DFT results

Calculations on BaPd(SeO3)2 (C2/c, #15) with r2SCAN+SOC yield a spin splitting of the valence band of 0.00 meV, a spin-splitting parameter α of the valence band of 0.00 eV Å, a magnitude of the conduction-band spin splitting of 0.00 meV and a conduction-band spin-splitting constant α of 0.00 eV Å. Calculations on RbNbTeO6 (Imma, #74) with r2SCAN+SOC yield a spin splitting of the valence band of 0.00 meV, a spin-splitting parameter α of the valence band of 0.00 eV Å, a magnitude of the conduction-band spin splitting of 0.00 meV and a conduction-band spin-splitting constant α of 0.00 eV Å. Calculations on Ba3SrBi2S (Immm, #71) with r2SCAN+SOC yield a spin splitting of the valence band of 0.00 meV, a spin-splitting parameter α of the valence band of 0.00 eV Å, a magnitude of the conduction-band spin splitting of 0.00 meV and a conduction-band spin-splitting constant α of 0.00 eV Å. With r2SCAN+SOC, we obtain for Cs2RbBi2Cl9 (P321, #150) a spin splitting of the valence band of 2 meV, a magnitude of the conduction-band spin splitting of 17 meV and a conduction-band spin-splitting constant α of 0.22 eV Å. With r2SCAN+SOC, we obtain for Ba2SnAs2 (P2_1/c, #14) a spin splitting of the valence band of 0.00 meV, a spin-splitting parameter α of the valence band of 0.00 eV Å, a magnitude of the conduction-band spin splitting of 0.00 meV and a conduction-band spin-splitting constant α of 0.00 eV Å. Calculations on Tl2PbSiO4 (Pmn2_1, #31) with r2SCAN+SOC yield a spin splitting of the valence band of 0.00 meV and a magnitude of the conduction-band spin splitting of 22 meV. Calculations on Rb4OF2 (Pbam, #55) with r2SCAN+SOC yield a spin splitting of the valence band of 0.00 meV, a spin-splitting parameter α of the valence band of 0.00 eV Å, a magnitude of the conduction-band spin splitting of 0.00 meV and a conduction-band spin-splitting constant α of 0.00 eV Å. Calculations on NaTl(SeO4)2 (C2/m, #12) with r2SCAN+SOC yield a spin splitting of the valence band of 0.00 meV, a spin-splitting parameter α of the valence band of 0.00 eV Å, a magnitude of the conduction-band spin splitting of 0.00 meV and a conduction-band spin-splitting constant α of 0.00 eV Å. With r2SCAN+SOC, we obtain for C30H14F10 (P-1, #2) a spin splitting of the valence band of 0.00 meV, a spin-splitting parameter α of the valence band of 0.00 eV Å, a magnitude of the conduction-band spin splitting of 0.00 meV and a conduction-band spin-splitting constant α of 0.00 eV Å. With r2SCAN+SOC, we obtain for YTeO4F (C2/m, #12) a spin splitting of the valence band of 0.00 meV, a spin-splitting parameter α of the valence band of 0.00 eV Å, a magnitude of the conduction-band spin splitting of 0.00 meV and a conduction-band spin-splitting constant α of 0.00 eV Å. Calculations on Ag3AuSeS (I2_13, #199) with r2SCAN+SOC yield a spin splitting of the valence band of 19 meV, a magnitude of the conduction-band spin splitting of 0.00 meV and a conduction-band spin-splitting constant α of 0.07 eV Å. Calculations on BaAuNpO6 (C2, #5) with r2SCAN+SOC yield a spin splitting of the valence band of 98 meV, a spin-splitting parameter α of the valence band of 0.41 eV Å and a magnitude of the conduction-band spin splitting of 33 meV. Calculations on Zn5Se4S (R3m, #160) with r2SCAN+SOC yield a spin splitting of the valence band of 0.00 meV and a magnitude of the conduction-band spin splitting of 0.00 meV. Calculations on C15H12ClN3O4 (Cc) with r2SCAN+SOC yield a spin splitting of the valence band of 0.00 meV and a magnitude of the conduction-band spin splitting of 0.00 meV. With r2SCAN+SOC, we obtain for LaSc(AsO4)2 (P-3m1, #164) a spin splitting of the valence band of 0.00 meV, a spin-splitting parameter α of the valence band of 0.00 eV Å, a magnitude of the conduction-band spin splitting of 0.00 meV and a conduction-band spin-splitting constant α of 0.00 eV Å. Calculations on Na3LiTh2Te6 (C2/m, #12) with r2SCAN+SOC yield a spin splitting of the valence band of 0.00 meV, a spin-splitting parameter α of the valence band of 0.00 eV Å, a magnitude of the conduction-band spin splitting of 0.00 meV and a conduction-band spin-splitting constant α of 0.00 eV Å. With r2SCAN+SOC, we obtain for Ac(HF)(BF4)2F (P2_1/m, #11) a spin splitting of the valence band of 0.00 meV, a spin-splitting parameter α of the valence band of 0.00 eV Å, a magnitude of the conduction-band spin splitting of 0.00 meV and a conduction-band spin-splitting constant α of 0.00 eV Å. Calculations on FrIn(SO4)2 (C2/m, #12) with r2SCAN+SOC yield a spin splitting of the valence band of 0.00 meV, a spin-splitting parameter α of the valence band of 0.00 eV Å, a magnitude of the conduction-band spin splitting of 0.00 meV and a conduction-band spin-splitting constant α of 0.00 eV Å. With r2SCAN+SOC, we obtain for C8H8Cu2Mo4N4O13 (P-1, #2) a spin splitting of the valence band of 0.00 meV, a spin-splitting parameter α of the valence band of 0.00 eV Å, a magnitude of the conduction-band spin splitting of 0.00 meV and a conduction-band spin-splitting constant α of 0.00 eV Å. With r2SCAN+SOC, we obtain for SrV2F12 (P-4m2) a spin splitting of the valence band of 0.00 meV and a magnitude of the conduction-band spin splitting of 0.00 meV. With r2SCAN+SOC, we obtain for C9H14Cl3HgN (Ama2, #40) a spin splitting of the valence band of 16 meV, a spin-splitting parameter α of the valence band of 0.22 eV Å and a magnitude of the conduction-band spin splitting of 0.00 meV. With r2SCAN+SOC, we obtain for K4BaU3O12 (Im-3m) a spin splitting of the valence band of 0.00 meV, a spin-splitting parameter α of the valence band of 0.00 eV Å, a magnitude of the conduction-band spin splitting of 0.00 meV and a conduction-band spin-splitting constant α of 0.00 eV Å. Calculations on KTlAgCl3 (P21/m) with r2SCAN+SOC yield a spin splitting of the valence band of 0.00 meV, a spin-splitting parameter α of the valence band of 0.00 eV Å, a magnitude of the conduction-band spin splitting of 0.00 meV and a conduction-band spin-splitting constant α of 0.00 eV Å. With r2SCAN+SOC, we obtain for C6H7N3 (P21/c) a spin splitting of the valence band of 0.00 meV, a spin-splitting parameter α of the valence band of 0.00 eV Å, a magnitude of the conduction-band spin splitting of 0.00 meV and a conduction-band spin-splitting constant α of 0.00 eV Å. Calculations on Cu2Al2SeS3 (C2, #5) with r2SCAN+SOC yield a spin splitting of the valence band of 0.00 meV and a magnitude of the conduction-band spin splitting of 0.00 meV. Calculations on BiInO3 (Pnma) with r2SCAN+SOC yield a spin splitting of the valence band of 0.00 meV, a spin-splitting parameter α of the valence band of 0.00 eV Å, a magnitude of the conduction-band spin splitting of 0.00 meV and a conduction-band spin-splitting constant α of 0.00 eV Å. With r2SCAN+SOC, we obtain for C10H14GeN6O4 (C2/c, #15) a spin splitting of the valence band of 0.00 meV, a spin-splitting parameter α of the valence band of 0.00 eV Å, a magnitude of the conduction-band spin splitting of 0.00 meV and a conduction-band spin-splitting constant α of 0.00 eV Å. Calculations on PbMgF6 (R-3) with r2SCAN+SOC yield a spin splitting of the valence band of 0.00 meV, a spin-splitting parameter α of the valence band of 0.00 eV Å, a magnitude of the conduction-band spin splitting of 0.00 meV and a conduction-band spin-splitting constant α of 0.00 eV Å. With r2SCAN+SOC, we obtain for C8H2O4Br4 (C2/m, #12) a spin splitting of the valence band of 0.00 meV, a spin-splitting parameter α of the valence band of 0.00 eV Å, a magnitude of the conduction-band spin splitting of 0.00 meV and a conduction-band spin-splitting constant α of 0.00 eV Å. With r2SCAN+SOC, we obtain for NH4In(C2O4)2·2H2O (P6_222, #180) a spin splitting of the valence band of 0.00 meV and a magnitude of the conduction-band spin splitting of 0.00 meV. Calculations on C3H12F3N (Pnma, #62) with r2SCAN+SOC yield a spin splitting of the valence band of 0.00 meV, a spin-splitting parameter α of the valence band of 0.00 eV Å, a magnitude of the conduction-band spin splitting of 0.00 meV and a conduction-band spin-splitting constant α of 0.00 eV Å. Calculations on AcCuSbH (P3m1) with r2SCAN+SOC yield a spin splitting of the valence band of 0.00 meV, a magnitude of the conduction-band spin splitting of 11 meV and a conduction-band spin-splitting constant α of 0.51 eV Å.